amorphous InGaZnO<sub>4</sub> with 6.9 OH/nm², band of the Ga-F stretch of F bonded to Ga and W (mixed with the Zn-O stretch of OH bonded to two Zn; one mode per cell) at the reacting site after the step O-H* + WF6 → O-WF5* + HF, in-plane cell area of 1.2 nm² by DFT-PBEsol (remark: such values missed their lab check in r2SCAN+rVV10; one small patch, and a learned potential made the glass; the product may have lower forms; less sure, as it couples to atoms that were held) => vibrational frequency in the harmonic approximation 448 1/cm
aqueous cleavage of the Ge-Ge bond of Ge(OGeH3)3-GeH3 (a cluster model of germanium under its native oxide) by HF, 1 M etchant, 3 more waters treated explicitly, associative channel by LC-ωPBE-D3(BJ)/SMD//B3LYP-D4 (remark: this method missed its lab check) => relative Gibbs energy of the pre-reactive complex (25 °C, separated reactants as zero) 15.9 kJ mol⁻¹, ΔG‡(TS1) relative to separated reactants (Ge–F formation + 2 H transfers, 25 °C) 50.7 kJ mol⁻¹, ΔG of the first intermediate (adduct) vs. separated reactants at 25 °C 53.8 kJ mol⁻¹, Gibbs free energy ΔG at 25 °C of the second transition state, in which the Ge–Ge bond breaks, referenced to infinitely separated reactants 171.1 kJ mol⁻¹, Gibbs energy of the 2nd intermediate with respect to the infinitely separated reactants at 25 °C (bond ruptured, new group attached to the centre) 154.7 kJ mol⁻¹, ΔG(TS3, 2 H transfers) vs. separated reactants at 25 °C 150.9 kJ mol⁻¹
Mo3Al in Pm-3n, Cr migration by the vacancy mechanism, on Mo's site, paired with a vacancy of Mo by DFT (r2SCAN) (remark: this method missed its lab check; an upper bound) => activation energy of diffusion at a fixed vacancy concentration 3.15 eV
Si-H bond breaking by aqueous OH⁻ etchant on silicon (SiH(SiH<sub>3</sub>)(OH)-H cluster model), 1 M etchant, 3 more waters treated explicitly, associative channel by ωB97M-V/C-PCM//B3LYP-D4 (remark: this method missed its lab check; in ωB97M-V/SMD it lies below a neighboring minimum, so is no barrier from that side) => ΔG‡ for H transfer via TS3 measured from the separated reactants at 25 °C 10.9 kJ mol⁻¹
O-site N near the a-Al<sub>2</sub>O<sub>3</sub>/a-InGaZn<sub>4</sub>O<sub>7</sub> interface, mixed Al/Zn coordination (2 Al, 1 Zn), 0.8 Å inside a-Al<sub>2</sub>O<sub>3</sub> from interface 1 by DFT (r2SCAN) (remark: one site in one model; shallow levels aren't counted) => only stable charge state within the gap of amorphous InGaZn<sub>4</sub>O<sub>7</sub> 0.00 e
interstitial hydrogen near the HfO<sub>2</sub>/Ge(001) heterointerface, 0.5 Å into the Ge from interface 2, the lower (001) face of Ge against HfO2, bonded to 1 O at charge +1, bonded to 1 O at charge -1 by DFT (r2SCAN) (remark: one site in one model; one charge is only metastable; its depth differs with its charge; the same calculation in HSE06 missed its lab check) => ε(+1/0) − E<sub>VBM</sub>, Ge 2.81 eV
a-InZnO (In:Zn = 1:2), Zn atom (bonded to 5 O at 1.99 to 2.18 Å), quenched sample no. 5, free of defects by DFT (r2SCAN) (remark: such values missed their lab check; a learned potential made the glass) => ⁶⁷Zn quadrupole coupling constant (C_Q) 14.2 MHz, quadrupolar asymmetry parameter η<sub>Q</sub> 0.24
CH<sub>2</sub>CHCH<sub>2</sub>O on Ni(111) by optB88-vdW//rev-vdW-DF2 (remark: the same calculation in rev-vdW-DF2 missed its lab check) => formation energy relative to CH<sub>4</sub>(g), H<sub>2</sub>O(g) and H<sub>2</sub>(g) 2.62 eV
amorphous SiO2 with 4.1 OH per nm², Si atom (in CH4Si; bonded to H and C, and to 2 O of the surface) of the adsorbed product of the step O-H* + O-SiH2Me* → (O)2SiHMe* + H2 (earlier: SiH3Me binds at O-H and loses H as H2), coverage 0.69 per nm² by PBEsol ΔSCF on r2SCAN+rVV10 geometries (remark: not checked against measurements; one small patch, and a learned potential made the glass; the surface is metastable, as it has a lower form; the product may have lower forms) => core-level Si 2p3/2 binding-energy shift (relative to Si bonded to 3 H and C in gaseous SiH3Me) 1.12 eV
tmeda adsorbed on Al-terminated NiAl(100), tmeda: tetramethylethylenediamine by detailed balance with unit sticking on r2SCAN+rVV10//rev-vdW-DF2 (remark: the same calculation in rev-vdW-DF2 missed its lab check on binding energies) => log10 k<sub>des</sub>(200 °C) in s⁻¹ 0.3, log10 k<sub>des</sub>(300 °C) in s⁻¹ 3.6, log10 k<sub>des</sub>(400 °C) in s⁻¹ 5.9
bare GaN(10-10), band of the antisymmetric deformation of CH3 bonded to Si (6 modes per cell) at the reacting site after the step SiMe3(NMe2) → SiMe3* + NMe2*, 1.0 nm² cell by DFT-PBEsol (remark: not checked against measurements; the product may have lower forms) => IR intensity per cell with the field normal to the surface 7.4 km/mol
aluminum nitride, calcium-on-aluminum substitution, charge 0, spin 1/2, about Cs symmetry, nucleus: Ca with 5 N at 2.18 to 2.91 Å, part of the defect, 2.22 Å from the atom with the most spin by PBEsol on HSE06 geometries => quadrupole coupling constant e²qQ/h of ⁴³Ca -3.55 MHz, local spin population from Voronoi analysis 0.047 electrons
Cu at the Σ9 (114)[1-10] symmetric tilt grain boundary in bcc W, substituting for W 1.4 Å from the boundary plane, one solute atom per 0.85 nm² by DFT (r2SCAN) (remark: this method missed its lab check) => impurity segregation energy with respect to the substitutional position in bulk W (negative = attractive) -0.72 eV
bare Al(100) following bromine adsorption, 3.1 × 10¹⁴ cm⁻² Br added, surface area of 1.27 nm² per cell by r2SCAN+rVV10 (remark: a rebuilt layer, which a real surface needn't reach; this method missed its lab check on level shifts) => vacuum level relative to the Fermi level 5.05 eV, change in work function from the unmodified surface 0.63 eV
zincblende SiGe in F-43m, manganese interstitial defect, an ordered alloy, charge 0, spin 3/2, about C3v symmetry, nucleus: Si with 4 Ge at 2.38 to 2.43 Å and 1 Mn at 2.53 Å, 2.53 Å from the atom with the most spin by r2SCAN on HSE06 geometries (remark: the ground state is unsure; the isotropic part lacks core polarization) => isotropic hyperfine constant a(²⁹Si) 3.65 MHz, axial component b of the ²⁹Si hyperfine tensor (A∥ = a + 2b) 1.26 MHz
tantalum disilicide in P6<sub>2</sub>22, interstitial sulfur diffusion, in its equilibrium configuration S kicks out a host Si atom and occupies its site by r2SCAN+rVV10 on rescaled r2SCAN geometries (remark: not checked against measurements; reaching this path from the most stable site may cost more) => migration energy for three-dimensional diffusion excluding zero-point energy 0.81 eV, activation energy for three-dimensional migration including r2SCAN zero-point energy 0.80 eV
surface reaction cyclo[C(CH<sub>3</sub>)CH<sub>2</sub>CH<sub>2</sub>CH<sub>2</sub>CH]* → cyclo[C(CH<sub>3</sub>)CH<sub>2</sub>CH<sub>2</sub>CHCH]* + H* over the Si-terminated (210) facet of HfSi (axes b < c < a) by rev-vdW-DF2 (remark: not checked against measurements) => reaction energy for separately adsorbed reactants and products 0.45 eV
aqueous cleavage of the Si-Si bond of SiH(OSiH3)(SiH3)-SiH3 (a cluster model of silicon's native oxide) by acid hydrolysis with H3O⁺, 3 more waters included explicitly, 1 mol dm⁻³ etchant, proceeds directly with no adduct by r2SCAN-D4/SMD//B3LYP-D4 (remark: this method missed its lab check; probably too high, as the hydronium must stay beside the bond) => relative Gibbs energy of the pre-reactive complex (25 °C, separated reactants as zero) 39.7 kJ mol⁻¹, transition-state free energy relative to infinitely separated reactants at 25 °C (Si–O bond forms as Si–Si bond breaks, with 2 H transfers) 156.1 kJ mol⁻¹, free energy of the product complex with respect to the isolated reactants at 25 °C -45.4 kJ mol⁻¹
monoclinic hafnium oxide, complex of a calcium-on-hafnium substitution and a copper interstitial defect, energetically preferred configuration in each charge state by DFT (r2SCAN) (remark: not checked against measurements) => minimum principal component of the elastic dipole tensor, charge state +1, Fermi level at the valence band maximum (positive for expansion) 9.5 eV, middle eigenvalue of the elastic dipole tensor, charge state +1, E<sub>F</sub> at the valence band maximum (positive for lattice expansion) 14.5 eV, largest principal value of the elastic dipole tensor in charge state +1 with the Fermi level at the VBM (positive for lattice expansion) 20.3 eV
aqueous-phase Si-O bond breaking of the silylated oxide or low-k film cluster model Si(OH)<sub>3</sub>-OSi(CH<sub>3</sub>)<sub>3</sub> by F⁻, 1 M etchant, 3 more waters treated explicitly, associative channel by r2SCAN-D4/SMD//B3LYP-D4 (remark: this method missed its lab check; the change with temperature is unreliable) => log10 of the pseudo-first-order Eyring rate constant per bond in s⁻¹ at 80 °C and 1 mol/L etchant 1.5
metathesis reaction HfI<sub>4</sub> + SiH(CH<sub>3</sub>)<sub>3</sub> → HfHI<sub>3</sub> + SiI(CH<sub>3</sub>)<sub>3</sub> in the gas phase by transition-state theory with Eckart tunneling on r2SCAN-D4//ωB97X-D3(BJ) (remark: not checked against measurements) => log10 of the bimolecular rate constant in cm³/(molecule·s) at 100 °C (high-pressure limit) -28.7, log10 of the bimolecular rate constant in cm³/(molecule·s) at 200 °C (high-pressure limit) -25.8, log10 of the bimolecular rate constant in cm³/(molecule·s) at 300 °C (high-pressure limit) -23.9, log10 of the bimolecular rate constant in cm³/(molecule·s) at 400 °C (high-pressure limit) -22.5
formation of AlCl3(H2O) and Al(OH)3(H2O) from HCl and Al(OH)2(OAlCl2(H2O))(H2O) in aqueous solution, 1 M undissociated species in pure water, implicit solvent only by ωB97M-V/C-PCM//B3LYP-D4 (remark: checked against only a few measurements) => ΔG of reaction (25 °C) 26.0 kJ mol⁻¹
reaction RuCp2* → Ru(Cp)* + (Cp)* on Al-terminated RuAl(100) precovered with 3.1 CH3CH(CH2)CH3 per nm², in-plane cell area 1.61 nm² by optB88-vdW//rev-vdW-DF2 (remark: the same calculation in rev-vdW-DF2 missed its lab check on clean surfaces' barriers; DFT didn't follow the whole path; the clean surface's value is doubtful) => TS energy shift, covered minus clean surface, gas-referenced 0.84 eV
V_In with 2 added H near the a-HfO<sub>2</sub>/a-In<sub>2</sub>O<sub>3</sub> interface, 0.8 Å deep in a-In<sub>2</sub>O<sub>3</sub>, measured from interface 1 by TASK (remark: one site in one model; a metastable level in HSE06; the glass itself may hold the carrier; involves a charge at which the stack's own anions bond to each other; the same calculation in HSE06 missed its lab check) => (+1/0) charge transition level above the a-In<sub>2</sub>O<sub>3</sub> VBM 0.34 eV